Simulation summary

formula	symmetry	system	method	result
Ca4CoO6	R-3c, rhombohedral	double counting: following, kelvin: 600	r2SCAN+DMFT at 600 K, paramagnetic	largest dynamically screened local magnetic moment along a single axis in the paramagnetic phase (DMFT) 0.97 Bohr magnetons; maximum instantaneous local moment along a single axis (DMFT) 1.53 Bohr magnetons
Ca3InV4(PO4)8	Cm, monoclinic	-	r2SCAN+U	density 3.52 g/cm³; decomposition energy ΔEd (compound minus competing phases) 13 meV atom⁻¹
Ba2NCl	R-3m	-	an optimally tuned hybrid (PBE-based, with a spin-orbit correction)	theoretical Eg^dir − Eg (optimally tuned hybrid) 0.00 eV
Sr2Cu9Al	Cmmm, orthorhombic	-	r2SCAN meta-GGA	magnetic moment per atom 0.00 μB per atom